First-principles data

intermetallic Lu₃Pd₄ [R3̄], r²SCAN geometry | LAK + Boltzmann transport with a constant relaxation time (remark: the same calculation in r2SCAN missed its lab check on Hall coefficients for a constant mean free path; the mean Hall coefficient's sign depends on the scattering that is assumed) | ordinary Hall coefficient R0 at 295 K in a weak field parallel to a (negative for electron-like carriers) -1.57 ×10⁻¹⁰ m³/C | ordinary Hall resistivity per unit field ρH/B at 295 K for weak B along c (negative for electron-like conduction) -2.02 ×10⁻¹⁰ m³/C | orientation-averaged normal Hall coefficient at 295 K (low field, negative for n-type conduction) -1.72 ×10⁻¹⁰ m³/C
low-density a-InGaZnO₄ model with ρ = 4.75 g·cm⁻³, O atom (bonded to 1 In and 2 Zn; 2.94 Å from the defect) at interstitial H (charge -1; as H on metal; nearest metals Zn at 1.7 Å, In at 1.9 Å, In at 3.4 Å, Zn at 3.5 Å and Ga at 3.5 Å) | r2SCAN meta-GGA (remark: such values missed their lab check; a learned potential made the glass; usually not the lowest form at this charge; includes a lasting rearrangement of the glass) | ¹⁷O QCC (C_Q) 5.13 MHz | electric-field-gradient (EFG) asymmetry η 0.67
gaseous RhF2⁺, triplet, cation of: rhodium difluoride | ωB97X-D3(BJ) | Rh Hirshfeld charge 1.21 e | net charge on each F atom from Hirshfeld population analysis -0.10 e | Hirshfeld spin on Rh 1.39 | Hirshfeld spin population ρ_spin of each F 0.30
interstitial H in amorphous In-Ga-Zn-O with an In:Ga:Zn atomic ratio of 3:1:2, 168-atom model no. 6, EF = E_CBM, chemical potential from ½H₂ | HSE06 hybrid DFT (remark: a learned potential made the glass; not checked against measurements) | formation energy of the most favorable site in the +1 charge state -1.10 eV | E_form at the most stable site (q = -1, hydride only for q = -1) 0.97 eV
gas-phase dissociation TaMeCl2⁺ → TaMeCl⁺ + Cl | ωB97M-V//ωB97X-D3(BJ) (remark: not checked against measurements) | dissociation energy at 0 K 4.97 eV
amorphous HfO₂ with 6.7 OH/nm², reaction C6H5S* + H* → PhSH at a full inhibitor layer of benzenethiol (bound by PhSH + OH* → C6H5S* + H2O; 4.2 per nm²), 1.19 nm² supercell | HSE06-D3(BJ)//r2SCAN+rVV10 (remark: r2SCAN+rVV10 missed its lab check on layers' densities and losses; one patch of a glass that a learned potential made) | kinetic barrier 0.64 eV | reaction energy to the adsorbed products 0.32 eV | reaction energy after desorption of the gaseous product 1.68 eV | by-product desorption energy 1.36 eV
hexagonal close-packed Ru, oxygen diffusing interstitially, path: the lowest for long-range travel along one line | GGA-PBEsol (remark: this method missed its lab check) | lowest eigenvalue of the saddle-point elastic dipole tensor relative to the orientation-averaged ground state (positive for lattice expansion) -21.2 eV | middle eigenvalue of ΔP = P_saddle − ⟨P_ground state⟩, with ⟨ ⟩ the average over orientations (positive for lattice expansion) 9.8 eV | largest principal value of the saddle-point elastic dipole tensor relative to the orientationally averaged ground-state dipole tensor (positive for lattice expansion) 9.8 eV
the coincidence interface of IrAl(110) with Ta-terminated WC-type TaN(0001), matched at 9:16 surface cells, rotated by 5.9°, TaN strained by -0.4% and -4.2% | RPBE (remark: not checked against measurements; an idealized interface; the partner is strained, as a thick film wouldn't be) | W_sep, cleavage plane in IrAl behind its interfacial layer 3.2 J m-2
H-transfer step from adsorbed CH₄ to the Mo(111) surface, CH₄* → CH₃* + H* | RPBE//rev-vdW-DF2 (remark: the reactant is unbound in this method, so this means little) | activation barrier relative to the adsorbed reactant 0.77 eV
the aqueous cleavage of the Si-N bond of Si(NHSiH3)2(NH2)-NH2 (a cluster model of silicon nitride) by acid hydrolysis with H3O⁺, 3 further explicit waters, etchant at 1 mol/L, associative path | r2SCAN-D4/SMD//B3LYP-D4 (remark: this method missed its lab check; in ωB97M-V/SMD it lies below a neighboring minimum, so is no barrier from that side) | G(TS2) − G(separated reactants) for H transfer at 25 °C -15.7 kJ mol⁻¹
fluorinated rutile SnO2(110), with 9.3 F per nm², reaction Sn(acac)2* + 2 F* → Sn vacancy + SnF2(acac)2(g) at a top Sn atom (originally bonded to 5 O and 1 F), 1.29 nm² cell | RPBE//r2SCAN+rVV10 (remark: not checked against measurements; a state may be metastable; sensitive to the slab's thickness) | E_des of the etch product -1.02 eV
cubic diamond (C), iron at an interstitial site, q = -2, defect density 1×10²⁰ cm⁻³, RTA at 300 K, without phonon-carrier scattering | r2SCAN + T-matrix and Boltzmann transport (remark: this method missed its lab check on dopants that give free carriers) | frequency below which phonons carry 50% of the heat 3.8 THz | MFP below which phonons contribute 50% of the lattice thermal conductivity 2000 nm
adsorbate-free α-Al₂O₃(0001), ordered monolayer of the thiol C11H22S (R-SH → RS* + H*, R = undec-10-enyl, H* on a surface anion), surface density 3.41 molecules per nm², 2 in each cell | optB88-vdW on rev-vdW-DF2 geometries (remark: this kind of calculation missed its lab check; such changes were mostly too negative) | Φ_coated − Φ_uncoated (step in E_vac at zero band bending) 1.31 eV
Cu [Fm3̄m], freestanding 1.86-nm-thick (111)-oriented thin film, thickness of 9 atomic planes | PBEsol on rescaled r2SCAN geometries (remark: not checked against measurements) | excess energy with respect to bulk at 0 K 0.123 eV/atom | excess energy per unit nominal surface area at 0 K 1.61 J m-2
N diffusion within the Σ5 symmetric tilt grain boundary with (210) boundary plane and [001] tilt axis in fcc Rh | GGA-PBEsol (remark: the same calculation in r2SCAN missed its lab check) | ΔE_seg (reference: most stable solute site in bulk Rh, negative = segregation favored) -1.23 eV
H₂(ads) + Cl(ads) → HCl(ads) + H(ads) on Si-terminated NiSi₂(111) | r2SCAN+rVV10//rev-vdW-DF2 (remark: the same calculation in rev-vdW-DF2 missed its lab check) | Ea relative to separately adsorbed reactants 1.25 eV
AsH₃ on partially silylated alpha-cristobalite SiO₂(101) with 2.4 OSiMe3 and 2.4 OH per nm², undissociated, 0.61 molecules/nm² | r2SCAN+rVV10 (remark: one of several forms of this termination) | energy cost of deforming the surface to its adsorbed geometry 0.04 eV | ΔE_def of the adsorbate 0.00 eV | adsorbate-surface interaction energy relative to the deformed fragments -0.37 eV | adsorption energy contribution from nonlocal vdW correlation -0.22 eV | zero-point vibrational energy difference upon adsorption 0.05 eV | harmonic wavenumber of the highest-frequency adsorbate mode 2226 cm⁻¹
the reaction SiHF* → SiF* + H* on Si-terminated tetragonal MoSi2(112) | optB88-vdW//rev-vdW-DF2 (remark: not checked against measurements; the surface itself rearranges) | ΔrE for separately adsorbed species -0.03 eV
the reaction CH3C(O)NC* → CH2C(O)NC* + H* on Ni(111) | optB88-vdW//rev-vdW-DF2 (remark: not checked against measurements) | ΔrE for separately adsorbed species 0.81 eV
Zn_Al in Al₃Ti(110) (Al termination, depth 4.0 Å) | rev-vdW-DF2 (remark: this method missed its lab check on pure metals) | substitution energy of Zn for Al relative to bulk Zn and bulk Al 0.55 eV
wurtzite AlN [P6₃mc], carbon-on-nitrogen substitution, charge +1, spin 1, about C1 symmetry, nucleus: N with 4 Al at 1.87 to 1.91 Å, 3.09 Å from the atom with the most spin, mean of 3 alike | HSE06 hybrid DFT | ¹⁴N isotropic hyperfine coupling constant 2.10 MHz | nitrogen-14 anisotropic hyperfine parameter (A∥ − a)/2 1.90 MHz | ¹⁴N nuclear quadrupole coupling constant 0.45 MHz | EFG asymmetry (Vxx − Vyy)/Vzz 0.54 | atomic spin population (Voronoi partitioning) 0.064 electrons | s-orbital spin population in the atom's PAW sphere 0.002 electrons
nickel-doped ZrO₂ in the polar Pca2_1 phase, Ni on 9.38% of cation sites with compensating V_O on 4.69% of O sites, stress-free, Zr₂₉Ni₃O₆₁ SQS supercell, one configuration | r2SCAN+rVV10 | direction-averaged clamped-strain static permittivity 29.9 | static k value along the long a-axis at fixed strain 21.8 | εb at fixed strain (static) 26.0 | polar-axis (c) static dielectric constant, strain-clamped 41.8
gaseous CuO2, name: copper dioxide | B2GP-PLYP-D3(BJ)//ωB97X-D3(BJ) (remark: not checked against measurements; the double hybrid and the other functionals disagree) | first VDE of the corresponding monoanion 4.11 eV
Ta [Im-3m], free-standing 0.7 nm thick (110) film, 3 atomic layers, with 6.5 N atoms/nm² adsorbed in an ordered layer on the top face | PBEsol on rescaled r2SCAN geometries | DOS(EF) normalised by the number of atoms in the conductor 1.14 states/(eV atom)